First-principles data

Q: What does harmonic transition-state theory on r²SCAN+rVV10//rev-vdW-DF2 give for the reaction SiH4* + Cl* → SiH3* + HCl* on Si-terminated C54-TiSi2(111) precovered with 7.3 Cl per nm² (surface cell area 1.36 nm²) (remark: the same calculation in rev-vdW-DF2 missed its lab check on clean surfaces' barriers; the surface itself rearranges; the layer rearranges into a lower form than its reference; an adsorbed state may be short-lived; the layer has a lower arrangement that the search missed; the layer rearranges into a higher form than its reference, and a lower one may exist; may include a further rebuilding of the surface; a lower path may have been missed)?
A: The lg(kf/s⁻¹) at 200 °C, site-normalised, unit coverages is -5.9, the lg(kf/s⁻¹) at 300 °C, site-normalised, unit coverages is -3.1, the lg(kf/s⁻¹) at 400 °C, site-normalised, unit coverages is -1.0 and the log10 of the reverse rate constant in s⁻¹ at 300 °C, per site at unit coverages is 1.7.

Q: What does harmonic transition-state theory on rev-vdW-DF2 give for the reaction cyclo[C(CF3)CHC(CF3)OSiO]* → SiOC(CF3)(CHC(CF3)(O))* on Ir(211) (remark: this method missed its lab check on barriers)?
A: The log₁₀ of the forward rate constant kf (s⁻¹) at 200 °C is 7.0, the log₁₀ of the forward rate constant kf (s⁻¹) at 300 °C is 8.0, the log₁₀ of the forward rate constant kf (s⁻¹) at 400 °C is 8.7 and the log10(k_−1/s⁻¹), reverse step, T = 300 °C is 8.1.

Q: What does harmonic transition-state theory on RPBE//rev-vdW-DF2 give for the reaction TaCp(CO)4* → Ta(CO)4* + (Cp)* on Al-terminated Al3Ta(110) (remark: the reactant is unbound in this method, so this means little)?
A: The log₁₀ of the forward rate constant kf (s⁻¹) at 200 °C is 8.0, the log₁₀ of the forward rate constant kf (s⁻¹) at 300 °C is 9.0 and the log₁₀ of the forward rate constant kf (s⁻¹) at 400 °C is 9.6.

Task: estimate the harmonic transition-state theory on r²SCAN+rVV10//rev-vdW-DF2 result for SiH3SiH(a) → SiH3(a) + SiH(a), CoSi(100), Co/Si termination (remark: the same calculation in rev-vdW-DF2 missed its lab check on barriers; the slab's lower magnetic state isn't used).
Answer: log₁₀ of the forward rate constant kf (s⁻¹) at 200 °C 9.2, log₁₀ of the forward rate constant kf (s⁻¹) at 300 °C 9.9, log₁₀ of the forward rate constant kf (s⁻¹) at 400 °C 10.3 and log10 of the reverse rate constant in s⁻¹ at 300 °C, per site at unit coverages 10.8

Q: What does harmonic transition-state theory on rev-vdW-DF2 give for the reaction Ru(CH2CHCHCH2)* → Ru(CH2CHCHCH)* + H* on Ru(10-11) (remark: this method missed its lab check on barriers)?
A: The log₁₀ of the forward rate constant kf (s⁻¹) at 200 °C is 11.0, the log₁₀ of the forward rate constant kf (s⁻¹) at 300 °C is 11.3, the log₁₀ of the forward rate constant kf (s⁻¹) at 400 °C is 11.5 and the log10 of the reverse rate constant in s⁻¹ at 300 °C, per site at unit coverages is 7.3.

Task: estimate the harmonic transition-state theory on rev-vdW-DF2 result for the reaction Ti(N(CH3)2)2(C2H4)Cl* → Ti(N(CH3)2)2Cl* + C2H4* on Al-terminated γ-TiAl(110) (remark: this method missed its lab check on barriers; the program warned about an electronic state).
Answer: log₁₀ of the forward rate constant kf (s⁻¹) at 200 °C 7.9, log₁₀ of the forward rate constant kf (s⁻¹) at 300 °C 9.0, log₁₀ of the forward rate constant kf (s⁻¹) at 400 °C 9.7 and log10 of the reverse rate constant in s⁻¹ at 300 °C, per site at unit coverages 7.6

Q: What does harmonic transition-state theory on rev-vdW-DF2 give for the reaction Ti(N(CH3)2)2(HCl)(NH)Cl* → Ti(N(CH3)2)2(NH)Cl* + HCl* on N/Ti-terminated TiN(100) (remark: this method missed its lab check on barriers; freeing the products takes more than this barrier; only an estimate, as no saddle converged; a reactant or product has no intact minimum)?
A: The log₁₀ of the forward rate constant kf (s⁻¹) at 200 °C is 10.7, the log₁₀ of the forward rate constant kf (s⁻¹) at 300 °C is 11.1 and the log₁₀ of the forward rate constant kf (s⁻¹) at 400 °C is 11.3.

Task: estimate the harmonic transition-state theory on optB88-vdW//rev-vdW-DF2 result for CH3C(CH3)N_ads → CH3C(CH2)N_ads + H_ads on silicon-terminated Mo3Si(110) (remark: the same calculation in rev-vdW-DF2 missed its lab check on barriers).
Answer: log₁₀ of the forward rate constant kf (s⁻¹) at 200 °C 2.4, log₁₀ of the forward rate constant kf (s⁻¹) at 300 °C 4.1, log₁₀ of the forward rate constant kf (s⁻¹) at 400 °C 5.3 and log10 of the reverse rate constant in s⁻¹ at 300 °C, per site at unit coverages 7.7

Task: estimate the harmonic transition-state theory on rev-vdW-DF2 result for H–N bond scission of NH* to H* + N* over the Si termination of Mo5Si3(110) (remark: this method missed its lab check on barriers).
Answer: log₁₀ of the forward rate constant kf (s⁻¹) at 200 °C -1.7, log₁₀ of the forward rate constant kf (s⁻¹) at 300 °C 0.9, log₁₀ of the forward rate constant kf (s⁻¹) at 400 °C 2.8 and log10 of the reverse rate constant in s⁻¹ at 300 °C, per site at unit coverages 2.0

Task: estimate the harmonic transition-state theory on r²SCAN+rVV10//rev-vdW-DF2 result for *CHCHCHCCHCHC → *CCHCHCCHCHC + *H over Rh(211) (remark: the same calculation in rev-vdW-DF2 missed its lab check on barriers; the slab's lower magnetic state isn't used).
Answer: log₁₀ of the forward rate constant kf (s⁻¹) at 200 °C 12.6, log₁₀ of the forward rate constant kf (s⁻¹) at 300 °C 12.8, log₁₀ of the forward rate constant kf (s⁻¹) at 400 °C 12.9 and log10 of the reverse rate constant in s⁻¹ at 300 °C, per site at unit coverages 6.8

Q: What does harmonic transition-state theory on rev-vdW-DF2 give for the reaction Mo(NH3)F5* → Mo(NH3)F4* + F* on Mo/N-terminated β-Mo2N(001) (remark: this method missed its lab check on barriers)?
A: The log₁₀ of the forward rate constant kf (s⁻¹) at 200 °C is 10.9, the log₁₀ of the forward rate constant kf (s⁻¹) at 300 °C is 11.4, the log₁₀ of the forward rate constant kf (s⁻¹) at 400 °C is 11.6 and the log10 of the reverse rate constant in s⁻¹ at 300 °C, per site at unit coverages is -5.5.

Q: What does harmonic transition-state theory on RPBE//rev-vdW-DF2 give for the reaction cyclo[CCHCH2CHCHCHCHCH]* + O* → cyclo[CCCH2CHCHCHCHCH]* + OH* on Cu(111)?
A: The lg(kf/s⁻¹) at 200 °C, site-normalised, unit coverages is 6.8, the lg(kf/s⁻¹) at 300 °C, site-normalised, unit coverages is 8.0, the lg(kf/s⁻¹) at 400 °C, site-normalised, unit coverages is 8.8 and the log10 of the reverse rate constant in s⁻¹ at 300 °C, per site at unit coverages is 4.5.

Task: estimate the harmonic transition-state theory on r²SCAN+rVV10//rev-vdW-DF2 result for Mo(PF3)6* → Mo(PF3)5* + PF3* on the Si-terminated (10-11) surface of hexagonal MoSi2 (remark: the same calculation in rev-vdW-DF2 missed its lab check on barriers).
Answer: log₁₀ of the forward rate constant kf (s⁻¹) at 200 °C -2.1, log₁₀ of the forward rate constant kf (s⁻¹) at 300 °C 0.6, log₁₀ of the forward rate constant kf (s⁻¹) at 400 °C 2.5, log10 of the reverse rate constant in s⁻¹ at 300 °C, per site at unit coverages -5.5 and log10 γ at 300 °C, γ = reaction probability per gas-surface collision -12.8

Q: What does harmonic transition-state theory on rev-vdW-DF2 give for *SiF(CH3)3 → *Si(CH3)3 + *F over Mo(110) (remark: this method missed its lab check on barriers)?
A: The log₁₀ of the forward rate constant kf (s⁻¹) at 200 °C is 4.8, the log₁₀ of the forward rate constant kf (s⁻¹) at 300 °C is 5.9, the log₁₀ of the forward rate constant kf (s⁻¹) at 400 °C is 6.6, the log10 of the reverse rate constant in s⁻¹ at 300 °C, per site at unit coverages is 2.1 and the log10 γ at 300 °C, γ = reaction probability per gas-surface collision is -5.5.

Q: What does harmonic transition-state theory on r²SCAN+rVV10//rev-vdW-DF2 give for the reaction AlH2(Cp)* → AlH(Cp)* + H* on Al/Rh-terminated RhAl(110) (remark: the same calculation in rev-vdW-DF2 missed its lab check on barriers)?
A: The log₁₀ of the forward rate constant kf (s⁻¹) at 200 °C is 12.8, the log₁₀ of the forward rate constant kf (s⁻¹) at 300 °C is 12.8, the log₁₀ of the forward rate constant kf (s⁻¹) at 400 °C is 12.9, the log10 of the reverse rate constant in s⁻¹ at 300 °C, per site at unit coverages is 12.7 and the log10 γ at 300 °C, γ = reaction probability per gas-surface collision is 0.0.

Task: estimate the harmonic transition-state theory on r²SCAN+rVV10//rev-vdW-DF2 result for the elementary step AlH(CH3)* → AlH* + CH3* on θ-CuAl2(001) with Al termination (remark: the same calculation in rev-vdW-DF2 missed its lab check on barriers).
Answer: log₁₀ of the forward rate constant kf (s⁻¹) at 200 °C 7.5, log₁₀ of the forward rate constant kf (s⁻¹) at 300 °C 8.3, log₁₀ of the forward rate constant kf (s⁻¹) at 400 °C 8.8 and log10 of the reverse rate constant in s⁻¹ at 300 °C, per site at unit coverages 9.7

Q: What does harmonic transition-state theory on r²SCAN+rVV10//rev-vdW-DF2 give for the reaction NH* + O* → OH* + N* on Si-terminated MnP-type RhSi(011) (axes b < a < c) (remark: the same calculation in rev-vdW-DF2 missed its lab check on barriers; a lower minimum lies just before the saddle)?
A: The lg(kf/s⁻¹) at 200 °C, site-normalised, unit coverages is 13.0, the lg(kf/s⁻¹) at 300 °C, site-normalised, unit coverages is 13.1 and the lg(kf/s⁻¹) at 400 °C, site-normalised, unit coverages is 13.1.

Task: estimate the harmonic transition-state theory on rev-vdW-DF2 result for the reaction Ta(NH3)Cp(CO)* → Ta(NH2)Cp(CO)* + H* on N-terminated ε-TaN(10-11) (remark: this method missed its lab check on barriers; the barrier may be far too high, as the path may not begin at the reactant's lowest pose).
Answer: log₁₀ of the forward rate constant kf (s⁻¹) at 200 °C 3.7, log₁₀ of the forward rate constant kf (s⁻¹) at 300 °C 5.4, log₁₀ of the forward rate constant kf (s⁻¹) at 400 °C 6.6 and log10 of the reverse rate constant in s⁻¹ at 300 °C, per site at unit coverages -7.5

Task: estimate the harmonic transition-state theory on RPBE//rev-vdW-DF2 result for *CHNH2 → *CNH2 + *H over W(110).
Answer: log₁₀ of the forward rate constant kf (s⁻¹) at 200 °C 10.7, log₁₀ of the forward rate constant kf (s⁻¹) at 300 °C 11.1, log₁₀ of the forward rate constant kf (s⁻¹) at 400 °C 11.4 and log10 of the reverse rate constant in s⁻¹ at 300 °C, per site at unit coverages 5.2

Q: What does harmonic transition-state theory on optB88-vdW//rev-vdW-DF2 give for the elementary step RuF4* → RuF3* + F* on the Al termination of RuAl(100) at 4.7 nm⁻² I precoverage (surface cell area 1.07 nm²) (remark: the same calculation in rev-vdW-DF2 missed its lab check on clean surfaces' barriers; the layer rearranges into a higher form than its reference, and a lower one may exist)?
A: The log₁₀ of the forward rate constant kf (s⁻¹) at 200 °C is 5.0, the log₁₀ of the forward rate constant kf (s⁻¹) at 300 °C is 6.4, the log₁₀ of the forward rate constant kf (s⁻¹) at 400 °C is 7.4 and the log10 of the reverse rate constant in s⁻¹ at 300 °C, per site at unit coverages is -1.8.

Task: estimate the harmonic transition-state theory on optB88-vdW//rev-vdW-DF2 result for the splitting of CHOH* into CH* and OH* on the Al3Ti(110) surface with aluminum as the outermost layer (remark: the same calculation in rev-vdW-DF2 missed its lab check on barriers).
Answer: log₁₀ of the forward rate constant kf (s⁻¹) at 200 °C 13.0, log₁₀ of the forward rate constant kf (s⁻¹) at 300 °C 13.0, log₁₀ of the forward rate constant kf (s⁻¹) at 400 °C 13.0 and log10 of the reverse rate constant in s⁻¹ at 300 °C, per site at unit coverages -4.1

Task: estimate the harmonic transition-state theory on r²SCAN+rVV10//rev-vdW-DF2 result for CH2CCH(a) → CHCCH(a) + H(a) on CoSi2(110)-Co/Si (remark: the same calculation in rev-vdW-DF2 missed its lab check on barriers).
Answer: log₁₀ of the forward rate constant kf (s⁻¹) at 200 °C 4.1, log₁₀ of the forward rate constant kf (s⁻¹) at 300 °C 5.8, log₁₀ of the forward rate constant kf (s⁻¹) at 400 °C 6.9 and log10 of the reverse rate constant in s⁻¹ at 300 °C, per site at unit coverages 8.8

Task: estimate the harmonic transition-state theory on RPBE//rev-vdW-DF2 result for Cl atom transfer from adsorbed SiClF to the Si-terminated (112) surface of tetragonal WSi2, leaving SiF*.
Answer: log₁₀ of the forward rate constant kf (s⁻¹) at 200 °C 8.9, log₁₀ of the forward rate constant kf (s⁻¹) at 300 °C 9.5 and log₁₀ of the forward rate constant kf (s⁻¹) at 400 °C 10.0